Computed values

| Formula | Space group | Functional | Calculated electronic band gap [eV] |
|---|---|---|---|
| Ca₃Ga₂O₆ | I4/mmm | HSE06 | 3.29 |
| ZnAlON | Pmc2₁ | DD-RSH-CAM with spin-orbit coupling | 4.48 |
| SrCu₂S₂ | I4₁/amd | HSE06 | 3.07 |
| Na₂Ni₃(PO₄)₂(OH)₂ | C2/m | r²SCAN+U | 4.02 |
| RbNbO(P2O7) | P21/c | G0W0 with spin-orbit coupling | 6.52 |
| Ba₇Nb₄MoO₂₀ | P3m1 | HSE06 | 4.01 |
| Ba3NF3 | Pm-3m | r2SCAN | 0.95 |
| LiCaSb | Pnma | r²SCANh | 1.41 |